Calculated properties

compound; space group; theory; result
Fe3Ir2; C2/m, monoclinic; r2SCAN; formation energy -0.09 eV/atom
Fe5Co4Ge; C2/m, monoclinic; r2SCAN; "largest atomic moment 3.04 μB; magnetisation 2.08 T; size of the spin polarisation at Fermi level 4 %; lead of parallel spins over the best other order 141.9 meV per magnetic atom"